First-principles data

[vdW-DF-cx] MoSTe, 2D sheet (remark: doubtful): electron affinity = 3.4 eV
[r²SCAN] BiSc2SbSe4Te2, 2D sheet, in-plane εxx = εyy = -2% (remark: doubtful): electron affinity = 3.2 eV
[HSE] molybdenum(IV) telluride, 2D sheet: electron affinity = 3.5 eV
[GGA-PBEsol] In6TeSe3S2, 2D sheet (remark: doubtful): electron affinity = 4.5 eV
[GGA-PBE] Ge2BiSb3Te8, 2D sheet, in-plane εxx = εyy = +1.5% (remark: doubtful): electron affinity = 4.5 eV
[PBE0@PBE] Ge2CO2, sheet, +3% biaxial strain in its plane: electron affinity = 5.1 eV
[GGA-PBEsol] GeSc2Te4, 2D sheet: electron affinity = 4.6 eV
[revPBE] manganous chloride, 2D sheet, lattice parameters set to CoCl2 values: electron affinity = 4.3 eV
[optB88-vdW] Bi5SbS9, 2D sheet (remark: doubtful): electron affinity = 5.4 eV
[r²SCAN] SnGeTe2, 2D sheet (remark: doubtful): electron affinity = 3.2 eV
[GGA-PBE] SnZrS4, sheet: electron affinity = 6.2 eV
[r²SCAN] GeNBr, 2D sheet, lattice parameters set to TiNBr values: electron affinity = 5.2 eV
[PBE+SOC] InBiSe3, 2D sheet, in-plane εxx = εyy = +0.8% (remark: doubtful): electron affinity = 5.3 eV
[GGA-PBE] BiSb3Se6, 2D sheet: electron affinity = 5.0 eV
[GGA-PBEsol] InGaTe2, sheet (remark: doubtful): electron affinity = 4.0 eV
[RPBE] ScSbSeTe2, 2D sheet, uniaxial ε = -1% along the shortest lattice translation (remark: doubtful): electron affinity = 4.7 eV
[optB88-vdW] Ga6TeSe2S3, sheet, +1.6% uniaxial strain along a shortest lattice vector, other dimensions held (remark: doubtful): electron affinity = 4.2 eV
[HSE06@PBE] ZrHf2S6, 2D sheet, in-plane εxx = εyy = -1%: electron affinity = 4.9 eV
[LDA] indium(II) sulfide, 2D sheet, uniaxial strain of -0.75% in the sheet plane, transverse to the shortest primitive vector: electron affinity = 4.8 eV
[HSEsol] lead monoselenide, 2D sheet: electron affinity = 3.2 eV
[GGA-PBEsol] ZrHfO3Te, 2D sheet, ε = +2% along the shortest lattice translation, zero transverse strain (remark: doubtful): electron affinity = 4.2 eV
[PW91] W3MoS7Te, sheet, -2.4% biaxial strain in its plane (remark: doubtful): electron affinity = 3.5 eV
[HSE06@PBE] Ge3S4Se2, 2D sheet, lattice parameters set to Sn3S4Se2 values (remark: doubtful): electron affinity = 5.7 eV
[PBEsol+SOC] SnTi2ZrS8, 2D sheet, in-plane εxx = εyy = +2%: electron affinity = 5.9 eV
[r²SCAN] ZnTeMoO6, sheet, on the lattice of CdTeMoO6: electron affinity = 4.7 eV
[r²SCAN] Sn2ZrHfS8, 2D sheet: electron affinity = 5.3 eV
[PBE0@PBE] As4Se3S3, 2D sheet, uniaxial ε = +2% along the shortest lattice translation (remark: doubtful): electron affinity = 3.0 eV
[r²SCAN] SnS, sheet, +1.5% biaxial strain in its plane (remark: doubtful: it relaxed to a cell whose proportions differ from the given one's by over 8%): electron affinity = 3.1 eV
[HSE03] ZrSSe, 2D sheet: electron affinity = 5.0 eV
[GGA-PBE] PbSn3O4, 2D sheet, uniaxial strain of +1.6% in the sheet plane, transverse to the shortest primitive vector (remark: doubtful): electron affinity = 2.5 eV
[r²SCAN] plumbic oxide, 2D sheet: electron affinity = 6.9 eV
[LDA+U] AuCuO4F2, sheet: electron affinity = 6.3 eV